transition-state theory on rev-vdW-DF2//r2SCAN+rVV10 run on amorphous SiO2 with 4.1 OH/nm², reaction O-H* + Ru(tmm)(CO)3 → O-Ru(CO)3(tmm·H)* (Ru(tmm)(CO)3 = tricarbonyl(trimethylenemethane)ruthenium) at a full inhibitor layer of acetic acid (bound by AcOH + OH* → C2H3O2* + H2O; 3.4 per nm²), less one molecule per cell,, 1.45 nm² surface unit cell, gas-phase pressure of 10 Pa (remark: not checked against measurements; one patch of a glass that a learned potential made; the product can fall back, so it assumes a further step that takes 1 s; the slab has a lower form; with estimated vibrations) finished: log₁₀ of the net reaction rate per surface site (s⁻¹) at 150 °C, side reactions ignored = -12.0, log₁₀ of the net reaction rate per surface site (s⁻¹) at 250 °C, side reactions ignored = -12.5, log₁₀ of the net reaction rate per surface site (s⁻¹) at 350 °C, side reactions ignored = -12.8